Calculated properties

Sc<sub>2</sub>NiAl<sub>4</sub>Si<sub>2</sub>, thin film exposing the (001) face, slab thickness of about 9 Å, surface indexed in the ordered cell | DFT-PBEsol | electron work function 3.32 eV
Nb2CoRh in C2/m | DFT-r2SCAN | electronic density of states near the Fermi level (within about 0.4 eV) 0.975 states/eV per atom
Cu11Sb3 in Pm, neutral Sb-on-Cu antisite (site 1 of 11), 28-atom cell | HISS | electronic density of states near the Fermi level (within about 0.4 eV) 0.168 states/eV per atom
TaMo3S6Se2 in P-6m2, P substituting for S (site 3 of 3), 1 in 18 | rVV10 | electronic density of states near the Fermi level (within about 0.4 eV) 0.315 states/eV per atom